{"compound": "Si:Zn (Fd-3m, [Zn] = 7.7×10²⁰ cm⁻³, 1.56% of Si sites)", "system": "periodic neutral impurities, r2SCAN lattice of the undoped host, spin-orbit coupling neglected", "method": "HSE06 on r²SCAN geometries", "remark": "not checked against measurements", "computed bandgap of the undoped material [eV]": 1.142}
{"compound": "Nd/Al co-doped CaTiO₃ perovskite (1 Nd replacing Ca and 1 Al replacing Ti per 8 f.u.)", "system": "single SQS, zero stress, space group P1", "method": "r²SCAN+rVV10", "remark": "not checked against measurements; 4f levels left out", "O-projected weight of the valence band edge": 0.95, "Ti contribution to the conduction band minimum": 0.94, "O contribution to the conduction band minimum": 0.05}
{"compound": "hydrogen interstitial defect in amorphous In-Ga-Zn oxide of metal composition In:Ga:Zn = 3:1:2", "system": "model 3 (168 atoms/cell)", "method": "HISS", "remark": "a learned potential made the glass; the activation energy is too high, to judge by measurements; corrected for the glass's own relaxation", "macroscopic migration barrier, highest saddle on the easiest long-range path minus deepest-site energy, q = +1 [eV]": 1.47}
{"compound": "wurtzite AlN", "space_group": "P63mc", "system": "Os on Al's site, net spin 0 μB at charge +1 and 1 μB at charge 0", "method": "HSE06", "remark": "such values missed their lab check", "Franck–Condon shift dFC in charge state +1, from the geometry of charge state 0 [eV]": 0.80, "SHR in charge state +1, from the geometry of charge state 0": 14, "effective phonon frequency ħΩ for charge state +1 in the +1/0 configuration coordinate diagram [meV]": 47, "Franck–Condon shift dFC in charge state 0, from the geometry of charge state +1 [eV]": 0.76, "SHR in charge state 0, from the geometry of charge state +1": 14, "effective phonon frequency ħΩ for charge state 0 in the +1/0 configuration coordinate diagram [meV]": 45}
{"compound": "electron-induced charge-separating dissociation of the isolated NbCl₅(pyridine) complex into NbCl₅⁻ and pyridine⁺, with the electron scattered", "system": "py: pyridine", "method": "r²SCAN-D4//ωB97X-D3(BJ)", "remark": "not checked against measurements", "thermochemical onset at 0 K [eV]": 6.96}
{"compound": "zirconia", "space_group": "P4₂/nmc", "system": "tetragonal cell, [100] tension, otherwise stress-free", "method": "PBEsol", "remark": "not checked against measurements; the functionals may not fail in the same way; in r2SCAN an instability sets in before the peak", "critical engineering strain εc at peak tensile stress [%]": 35}
{"compound": "clean Ag(111)", "system": "reaction WCl5 → WCl4* + Cl* (dissociative adsorption), periodic surface cell, 1.15 nm²", "method": "rev-vdW-DF2//r²SCAN+rVV10", "remark": "r2SCAN+rVV10 missed its lab check on barriers", "activation barrier relative to the adsorbed state [eV]": 0.43, "transition-state energy relative to the separated reactants [eV]": -0.81, "backward reaction barrier [eV]": 0.26, "overall reaction barrier, maximum energy rise from any state to a subsequent state [eV]": 0.43}
{"compound": "single H adatom on clean GaN(101̄0)", "method": "HSE06//r²SCAN+rVV10", "remark": "the same calculation in r2SCAN+rVV10 missed its lab check on barriers; the saddle lies beneath the surface", "second-lowest directional hopping barrier for surface diffusion [eV]": 2.350}
{"compound": "a-In–Ga–Zn–O with cation ratio In:Ga:Zn = 2:1:3", "system": "O atom (bonded to 1 In, 1 Ga and 1 Zn; 3.61 Å from the defect) at an O vacancy with two H 3.6 and 3.9 Å away (charge +2; as one H on metal and a hydroxyl; the missing O was bonded to 1 In and 3 Zn; the metals nearest to the vacant site are Zn at 1.7 Å, Zn at 2.2 Å, Zn at 2.2 Å, In at 2.5 Å and Zn at 3.0 Å)", "method": "r2SCAN", "remark": "such values missed their lab check; a learned potential made the glass", "C_Q(¹⁷O) [MHz]": 4.20, "quadrupolar asymmetry parameter ηQ": 0.72}
{"compound": "AlAs (F-43m) with Cd on 3.12% of the Al sites (6.8×10²⁰ cm⁻³)", "system": "periodic array of neutral dopants, at the undoped r2SCAN lattice, no spin-orbit coupling", "method": "LAK on r²SCAN geometries", "remark": "not checked against measurements", "Fermi level position below the valence band maximum [eV]": 0.114, "EC − EF [eV]": 2.171}
{"compound": "cubic Y2O3", "space_group": "Ia-3", "system": "Al on Y's site next to Al on Y's site, charge +1, spin 1/2, on the Y site with 6 O at a mean 2.28 Å and the Y site with 6 O at a mean 2.28 Å, about C1 symmetry, nucleus: Y with 6 O at 2.24 to 2.34 Å, 3.83 Å from the atom with the most spin", "method": "HSE06", "remark": "a lower, rearranged state exists; the isotropic part lacks core polarization", "isotropic part of the ⁸⁹Y hyperfine tensor [MHz]": 1.03, "axial component b of the ⁸⁹Y hyperfine tensor (where A∥ = a + 2b) [MHz]": 0.03}
{"compound": "a shorted capacitor of polar (Pca21) ZrO2 (001) between Mo(110) electrodes", "system": "8 cation planes thick, bcc Mo strained to fit the film, abrupt single-domain model, polarization counted from cubic fluorite, with 1 O added for each outermost cation at its top interface", "method": "TASK on r²SCAN+rVV10 geometries", "remark": "not checked against measurements; such voltages were far off in lab checks, mostly with the wrong sign", "V_built-in (top-electrode minus bottom-electrode electron barrier, zero electric displacement) [V]": 0.23}
{"compound": "outward diffusion of P at the Ni-terminated δ-Ni₂Si(100) surface", "system": "lattice setting b < a < c, 1.9 × 10¹⁴ P atoms/cm², initial state the most stable site at depth ≤ 2.15 Å, final state the most stable surface site", "method": "r²SCAN+rVV10 on rescaled rev-vdW-DF2 geometries", "remark": "not checked against measurements; a host atom moved far off its site; the highest saddle may be that of a move along the surface; the saddle leads to a state with a displaced host atom; not the effective barrier, as the route passes a lower minimum that would trap the atom", "saddle-point energy relative to the initial site, ZPE not included [eV]": 0.49}
{"compound": "isolated Ni adatom at the B-type step (triangular microfacet) on Ir(111)", "method": "transition-state theory on PBEsol with r²SCAN+rVV10's prefactor", "remark": "the same calculation in r2SCAN+rVV10 missed its lab check on barriers", "step-down hop rate per path at 25 °C [s⁻¹]": 140000, "step-down hop rate per path at 100 °C [s⁻¹]": 4.1e+06, "step-down hop rate per path at 250 °C [s⁻¹]": 2e+08, "step-down hop rate per path at 400 °C [s⁻¹]": 1.7e+09}
{"compound": "zinc-blende gallium arsenide", "space_group": "F4̄3m", "system": "complex of an As-on-Ga antisite and Be at the Ga position (AsGa–BeGa), charge 0, Cs symmetry, local vibrational mode: the 2nd highest of 3", "method": "r2SCAN", "wave number within the harmonic approximation [cm-1]": 477, "harmonic frequency calculated in the 64-atom host supercell with one k-point [cm-1]": 490}
{"compound": "boron phosphide", "space_group": "F4̄3m", "system": "under [100] uniaxial tensile stress", "method": "r2SCAN", "strain perpendicular to both the pulling direction and [010] at 1% axial extension [%]": -0.2, "strain perpendicular to both the pulling direction and [010] at 2.5% axial extension [%]": -0.4, "strain perpendicular to both the pulling direction and [010] at 5% axial extension [%]": -0.7, "strain perpendicular to both the pulling direction and [010] at 7.5% axial extension [%]": -0.9, "strain perpendicular to both the pulling direction and [010] at 10% axial extension [%]": -1.1, "strain perpendicular to both the pulling direction and [010] at 12.5% axial extension [%]": -1.2}